Calculated properties

Q: What does PBEsol give for α-In$_{2}$Se$_{3}$-type In$_{2}$Se$_{2}$Te QL, atomic order Se-In-Se-In-Te (bottom first) (the polar form is the one with its fourfold metal below, in a form with sixfold metals and the middle anion off-centre, on the polar form's lattice) (remark: not checked against measurements; rough, as the gap is nearly or fully closed; the gap closes away from the polar form, so it's sensitive to the k-mesh)?
A: The total-energy difference E − E(polar) is 54.67 meV per 5-atom cell.

Task: estimate the r2SCAN+rVV10 result for AlGaTe$_{3}$ monolayer, α-In$_{2}$Se$_{3}$ structure, tellurium-aluminum-tellurium-gallium-tellurium from the bottom (AbCaB structure with sixfold metals and centred central anion on the polar form's lattice, measured from the polar form whose fourfold metal lies below) (remark: not checked against measurements; the gap closes away from the polar form, so it's sensitive to the k-mesh; the polar form is unstable).
Answer: total-energy difference E − E(polar) 208.32 meV per 5-atom cell

Q: What does HSE06 on r2SCAN+rVV10 geometries give for 1L Al$_{2}$SSe$_{2}$ (α-In$_{2}$Se$_{3}$ prototype, bottom→top S-Al-Se-Al-Se) (reversed polarity (4-fold metal at top), cell clamped to the polar one (4-fold metal at bottom)) (remark: not checked against measurements)?
A: The total-energy difference E − E(polar) is 57.80 meV per 5-atom cell and the V(top vacuum) − V(bottom vacuum) is 2.123 V.

Q: What does LDA give for single-layer AlGaSeTe$_{2}$ with the α-In$_{2}$Se$_{3}$ structure, layer sequence Te–Al–Se–Ga–Te from the bottom (reversed polarity, variable cell, referenced to the polar form with the fourfold metal below) (remark: not checked against measurements; the gap closes away from the polar form, so it's sensitive to the k-mesh; the polar form is unstable)?
A: The total-energy difference E − E(polar) is -386.98 meV per 5-atom cell.

Q: What does r2SCAN+rVV10 give for an α-In2Se3-type monolayer of Ga2Se3 (at -4% biaxial strain, in a form with sixfold metals and the middle anion off-centre, on the polar form's lattice) (remark: not checked against measurements)?
A: The total-energy difference E − E(polar) is 102.61 meV per 5-atom cell.

Q: What does LDA give for an α-In2Se3-type monolayer of Al2S2Se (S-Al-S-Al-Se from the bottom) (the polar form is the one with its fourfold metal below, in a form with sixfold metals and the middle anion centred (AbCaB), on its own relaxed lattice) (remark: not checked against measurements)?
A: The total-energy difference E − E(polar) is 129.67 meV per 5-atom cell.

Q: What does r2SCAN give for an α-In2Se3-type monolayer of In2S2Se (S-In-Se-In-S from the bottom) (in a form that is polar, but stacked as AbBaC, on the polar form's lattice) (remark: not checked against measurements)?
A: The total-energy difference E − E(polar) is 2.68 meV per 5-atom cell.

Task: estimate the r2SCAN+rVV10 result for Al$_{2}$Te$_{3}$ (monolayer, structure type α-In$_{2}$Se$_{3}$) (in a form with sixfold metals and the middle anion off-centre, on its own relaxed lattice) (remark: not checked against measurements).
Answer: total-energy difference E − E(polar) 101.24 meV per 5-atom cell

Task: estimate the r2SCAN result for 1L Ga$_{2}$Se$_{2}$Te (α-In$_{2}$Se$_{3}$ prototype, bottom→top Se-Ga-Te-Ga-Se) (in a form with both metals fourfold, on its own relaxed lattice) (remark: not checked against measurements; rough, as the gap is nearly or fully closed; the gap closes away from the polar form, so it's sensitive to the k-mesh; the polar form is unstable).
Answer: total-energy difference E − E(polar) -106.35 meV per 5-atom cell

Q: What does LDA give for 1L In$_{2}$SeTe$_{2}$ (α-In$_{2}$Se$_{3}$ prototype, bottom→top Se-In-Te-In-Te) (polar form = the one with the fourfold metal at the bottom, this one polar too but AbBaC-stacked, with the cell kept at the polar form's) (remark: not checked against measurements; rough, as the gap is nearly or fully closed; the gap closes away from the polar form, so it's sensitive to the k-mesh)?
A: The total-energy difference E − E(polar) is 7.99 meV per 5-atom cell.